{"formula": "Al₃Bi₂Ga₃N₄", "sg": "No. 8", "xc": "PBEsol", "DOS near EF (about ±0.4 eV) [states/eV per atom]": 0.101}
{"formula": "Pb₂SeTe", "sg": "No. 166", "xc": "LDA", "min. optical phonon freq. at Γ (imag. as negative) [cm^-1]": 30.21}
{"formula": "Li₂Rb₂Se₃Te", "sg": "No. 156", "case": "at 0.5 GPa", "xc": "PBE+D3(BJ)", "conduction-band effective mass [m_0]": 0.40}
{"formula": "O₂PbSeZr", "sg": "No. 99", "case": "+2% biaxial strain in the (100) plane", "xc": "PBE0@PBE", "calculated energy gap [eV]": 3.63}
{"formula": "AgTi₂", "sg": "No. 194", "case": "on the lattice of Ti2Ga", "xc": "PBE", "DOS near EF (about ±0.2 eV) [states/eV per atom]": 1.333, "spin polarization near the Fermi level [%]": 11.96, "max. atomic spin moment ms [μ_B]": 0.730, "ħω_p (directional average) [eV]": 3.459, "basal-plane Drude plasma energy ħω_p [eV]": 2.483, "intraband plasma energy for polarisation parallel to the c axis [eV]": 4.854}
{"formula": "BaAl2ZrO6", "sg": "P4/mmm", "xc": "rigid-ion Morse (force field)", "average volume per atom [Å³/atom]": 10.6}
{"formula": "BGa₂In₃N₆", "sg": "No. 38", "xc": "GFN1-xTB (tight binding)", "average volume per atom [Å³/atom]": 12.9}
{"formula": "RuV2WO10", "sg": "Pmn21", "case": "+3% biaxial strain in the (001) plane, other dimensions held", "xc": "r2SCAN", "avg. NN distance rNN [Å]": 1.755, "d_min(Ru–first shell) [Å]": 1.747, "maximum distance from Ru to its first-shell neighbors [Å]": 1.858}
{"formula": "B₂C₂NiSm₂", "sg": "No. 72", "xc": "PBE", "average volume per atom [Å³/atom]": 14.7}
{"formula": "BaTiS2H2", "sg": "Pmm2", "case": "on the lattice of BaTiSe2H2", "xc": "PBEsol", "conduction-band effective mass [m_0]": 0.89}
{"formula": "GeSi₂Sn", "sg": "No. 115", "case": "-2% biaxial strain in the (001) plane", "xc": "PBEsol", "strain energy Es [meV atom⁻¹]": 7.725, "direction-averaged in-plane stress σip (positive for tension) [GPa]": -2.597}
{"formula": "HfN₃VZr", "sg": "No. 107", "xc": "PBEsol", "average volume per atom [Å³/atom]": 10.8}
{"formula": "AlCu", "sg": "No. 123", "case": "-2.25% uniaxial strain along [110], other dimensions held", "xc": "EAM (force field)", "remark": "doubtful: it relaxed to a cell whose proportions differ from the given one's by over 8%", "min. optical phonon freq. at Γ (imag. as negative) [cm^-1]": 245.1}
{"formula": "C₂N₂Se₂Sr", "sg": "No. 15", "case": "-2.4% uniaxial strain along [001]", "xc": "PBEsol", "unit-cell parameter a [Å]": 10.42, "b-axis lattice constant [Å]": 6.734, "unit-cell parameter c [Å]": 7.920, "mass density [g/cm^3]": 3.557, "avg. NN distance rNN [Å]": 1.562, "d_min(C–first shell) [Å]": 1.188}
{"formula": "I₂KLiO₈", "sg": "No. 166", "xc": "MACE-MPA-0 (machine-learned potential)", "min. optical phonon freq. at Γ (imag. as negative) [cm^-1]": -64.26}
{"formula": "As₃Ga₅P₂", "sg": "No. 160", "case": "on the lattice of In5P2As3", "xc": "PBEsol", "avg. NN distance rNN [Å]": 2.571, "average distance from the Ga site to its 4 nearest neighbors [Å]": 2.601}